Calculations on lithium nickel niobium oxide (Li<sub>3</sub>Ni<sub>4</sub>NbO<sub>8</sub>) (No. 12) (spin polarization neglected) with DFT (PBE) yield an a of 11.84 Å, a cell parameter along the b axis of 5.594 Å, a lattice constant c of 5.512 Å, a ρ of 5.082 g/cm^3 and a mean nearest-neighbor separation of 1.953 Å.
With DFT (PBEsol), we obtain for TiTa2Nb2N5 (C2/m) (+3% biaxial strain in the (010) plane) an a of 10.06 Å, a cell parameter along the b axis of 4.263 Å, a lattice constant c of 7.080 Å, a ρ of 10.24 g/cm^3, a mean nearest-neighbor separation of 2.141 Å and a d<sub>min</sub>(Ti–first shell) of 2.132 Å.